Simulation summary

At the DFT (r2SCAN) level, GeSi$_{4}$P$_{5}$ (#84) shows a formation enthalpy of -0.12 eV atom⁻¹.